Calculated properties

compound & system & functional & remark & result \\
\hline
the reaction Ru(CH3C(O)CC(CH3)O)(acac)(CO)2* → Ru(acac)(CO)2* + CH3C(O)CC(CH3)O* on Ru/Si-terminated CsCl-type RuSi(110) & acac: acetylacetonate & harmonic transition-state theory on r2SCAN+rVV10//rev-vdW-DF2 & the same calculation in rev-vdW-DF2 missed its lab check on barriers & log10 of the forward rate constant in s⁻¹ (200 °C) 12.0; log10 of the forward rate constant in s⁻¹ (300 °C) 12.1; log10 of the forward rate constant in s⁻¹ (400 °C) 12.1; log10 of the backward rate constant in s⁻¹ (300 °C, per site at unit coverages) 4.9 \\
adsorbate-free β-Ga₂O₃(010) & reaction MoO2Cl2 → MoO2Cl* + Cl* (dissociative adsorption), 1.37 nm² surface cell & r2SCAN+rVV10 & not checked against measurements & adsorption energy before reaction (negative if bound) -3.33 eV; reaction energy (from the separated reactants to the product) -3.45 eV; reaction energy (from the separated reactants to the product, at the best site found) -4.66 eV \\
a-Al₂SiO₅ & reaction Si-O + HF → Si-F + H-O of one molecule with one Si-O bond, at one 1.58 Å bond picked for a low transition state, with the attacked Si bonded to 4 O, and the leaving O to 1 Si and 1 Al at an angle of 142° to the bond, at the transition state & r2SCAN+rVV10 & a learned potential made the glass; other bonds change too; the highest of 4 saddles; the H passes by way of another atom; the attacked bond doesn't fully break & Bader charge of the attacked Si 3.23 e; Bader charge of the leaving O -1.51 e; Bader charge of the molecule's F -0.88 e; Bader charge of the transferred H 0.69 e \\
amorphous In-Ga-Zn oxide (In:Ga:Zn = 1:3:2) & Ga atom (bonded to 5 O; 3.05 Å from the defect) at interstitial H (charge -1; as a hydroxyl; nearest metals Zn at 2.4 Å, In at 2.7 Å, In at 2.8 Å, Ga at 2.8 Å and Ga at 3.0 Å) & LAK on r2SCAN geometries & such values missed their lab check; a learned potential made the glass; it may ionize in a larger cell; metals trap two of the electrons, and in HSE06 such forms are almost never as stable as charge +1 & quadrupole coupling C_Q of ⁷¹Ga 19.2 MHz \\